{"compound": "InGaZnO₄ with an amorphous structure", "system": "reaction Zn-O + NH3 → Zn-NH2 + H-O of one molecule with one Zn-O bond, at one 1.97 Å bond picked as typical, with the attacked Zn bonded to 5 O, and the leaving O to 1 Ga, 1 Zn and 1 In at angles of 99° and 126° to the bond, before the molecule comes", "method": "r2SCAN+rVV10", "remark": "a learned potential made the glass", "Bader charge of the attacked Zn [e]": 1.32, "Bader charge of the leaving O [e]": -1.29}
{"compound": "amorphous ZnSnO3", "system": "reaction Zn-O + H2O → Zn-OH + H-O of one molecule with one Zn-O bond, at one 1.99 Å bond picked as typical, with the attacked Zn bonded to 4 O, and the leaving O to 4 Zn at angles of 90°, 109° and 113° to the bond, in the product", "method": "r2SCAN+rVV10", "remark": "a learned potential made the glass; other bonds change too; the search may have missed a lower form", "Bader charge of the attacked Zn [e]": 1.30, "Bader charge of the leaving O [e]": -1.26, "Bader charge of the molecule's O [e]": -1.30, "Bader charge of the transferred H [e]": 0.62}